compound & symmetry & case & theory & result \\
\hline
Tl$_3$NpBr$_2$F$_6$ & P-3m1 & - & DFT-r2SCAN & magnitude of the Np spin magnetic moment with spin-orbit coupling 1.65 μB; spin contribution to the total magnetic moment with SOC 1.87 μB per formula unit \\
ScTaAl$_4$ & F-43m & - & DFT-r2SCAN & absorption cross section per unit volume of a small sphere in water from 400 to 700 nm 10 μm²/μm³; absorption cross section per unit volume of a small sphere in water from 700 to 1350 nm 2.9 μm²/μm³ \\
C$_{10}$H$_{10}$CaO$_8$S$_2$ & P-1 & - & r2SCAN+rVV10 & nearest-neighbour H–O distance 0.97 Å; nearest-neighbour H–C distance 1.08 Å; shortest C–C bond length 1.37 Å; nearest-neighbour O–S distance 1.45 Å; nearest-neighbour Ca–O distance 2.30 Å \\
RbFeOsO$_6$ & P312 & - & r2SCAN+U shifted to the HSE06 gap & calculated E$_{onset}$ − E$_g$ 0.07 eV; photon energy hν at the 10 per micron onset of direct absorption 2.12 eV; linear absorption coefficient (direct transitions, 589 nm) 9.1 per μm; photovoltaic efficiency limit of a 0.5 μm film from direct optical transitions 26.6 % \\
K$_3$LaSi$_2$O$_7$ & P6$_3$/mmc & - & DFT-r2SCAN & distance to the convex hull 4 meV per atom; cohesive energy E$_c$ 5.63 eV/atom; density 3.18 g cm⁻³ \\
Fr$_2$YbI$_4$ & I4/mmm & - & r2SCAN+rVV10 & formation energy from the elements -1.74 eV/atom \\
MgP$_2$ & Cmce & - & r2SCAN with spin–orbit coupling & spin-splitting energy ΔE (VB) 0.00 meV; linear spin-splitting coefficient for holes 0.00 eV Å; conduction-electron spin splitting 0.00 meV; linear spin-splitting coefficient of the conduction band 0.00 eV Å \\
Ca$_2$MgPd$_3$Sb$_4$ & P-4m2 & - & DFT-r2SCAN & plasma frequency ω$_p$ 3.34 eV; r.m.s. Fermi speed 5.10 ×10⁵ m/s; ρλ 24.1 ×10⁻¹⁶ Ω m²; minimum unscreened plasma frequency 1.92 eV; max. plasma freq. 3.86 eV; ρ$_{0λ}$ along the best axis 18.5 ×10⁻¹⁶ Ω m² \\
Y$_5$Ni$_6$In$_{11}$ & Cmmm & - & DFT-r2SCAN & calculated electronic band gap 0.00 eV \\
MgAu$_2$Bi & P4/mmm & - & DFT-r2SCAN & rigidity modulus 18.4 GPa; Young's modulus 51.5 GPa; Poisson coefficient 0.40; density 12.5 g cm⁻³; bulk modulus of elasticity 83.7 GPa; universal elastic anisotropy index 0.62 \\
AgCu$_2$TeSe & P2$_1$/m & - & DFT-r2SCAN & PDOS(E$_F$) of silver 4d orbitals per eV per atom of Ag 0.11; PDOS(E$_F$) of copper 3d orbitals per eV per atom of Cu 0.27; PDOS(E$_F$) of tellurium 5s orbitals per eV per atom of Te 0.010; PDOS(E$_F$) of tellurium 5p orbitals per eV per atom of Te 0.67; PDOS(E$_F$) of selenium 4p orbitals per eV per atom of Se 0.62 \\
PtBi2 & P31m & - & r2SCAN+rVV10 & DOS(E$_F$) (with SOC) 0.28 per eV per atom \\
GaMoO$_3$ & C2/c & - & r2SCAN+U & Pugh ratio (K/G) 3.57; longitudinal wave speed c$_L$ 6.17 km/s; transverse sound velocity 2.79 km/s; mean acoustic wave velocity 3.14 km/s; Debye temperature T$_D$ 398 K; κ$_{min}$ 1.2 W/(m·K) \\
Fe2(TeO3)Cl2 & P21/m & - & r2SCAN+U+rVV10 & average Bader charge of Fe 1.45 e; average Bader charge of O -1.28 e; average Bader charge of Te 2.38 e; average Bader charge of Cl -0.71 e \\
TiV$_3$N$_4$ & Pm-3m & - & DFT-r2SCAN & magnetic moment 0.00 Bohr magnetons per atom \\
NaCaMoF$_6$ & P-31c & - & DFT-HSE06 & maximum absolute site-projected moment within Mo spheres 1.75 μB \\
MnAg$_3$Au$_4$ & I4/mmm & - & DFT-r2SCAN & absorption cross section per unit volume of a small sphere in water from 400 to 700 nm 27 μm²/μm³; absorption cross section per unit volume of a small sphere in water from 700 to 1350 nm 2.3 μm²/μm³ \\
HfTiFe & Imma & - & DFT-r2SCAN & nearest-neighbour Ti–Fe distance 2.57 Å; nearest-neighbour Hf–Fe distance 2.89 Å \\
LaZrGa & P4/nmm & - & DFT-r2SCAN & mean atomic volume 26.3 Å3/atom \\
Ti$_2$RhIr & Fm-3m & Ir-193 Moessbauer spectrometry & DFT-r2SCAN & Ir IS vs. Ir metal 1.94 mm/s \\
HfSnSe$_3$ & Pnma & - & r2SCAN+rVV10 & formation energy from the elements -1.12 eV/atom \\
YNbC2 & R-3m & - & DFT-r2SCAN & rigidity modulus 154 GPa; Young's modulus 372 GPa; Poisson coefficient 0.21; density 6.45 g cm⁻³; bulk modulus of elasticity 211 GPa; universal elastic anisotropy index 0.06 \\
SrYF5 & P4/mmm & - & DFT-r2SCAN & density of states effective mass for electrons 1.3 m0; effective density of states in the conduction band at room temperature 3.5e+19 cm^-3; energy offset of the second conduction band from the first 0.68 eV; effective mass of a hole (m*$_h$) 8.5 m0; m*$_{DOS}$,h 13 m0; 300 K effective density of valence-band states N$_V$ 1.1e+21 cm^-3 \\
Ni$_2$AuAl & P4/mmm & - & DFT-r2SCAN & unscreened free-electron (Drude) plasma energy 5.45 eV; lowest plasmon energy 13.23 eV; plasmonic quality factor −ε$_1$/ε$_2$ at 633 nm 0.60; opaque-surface solar absorptance α$_{sol}$ 35 %; VLT (10 nm film) 32 %; energy width ΔE of the hyperbolic window 0.00 eV \\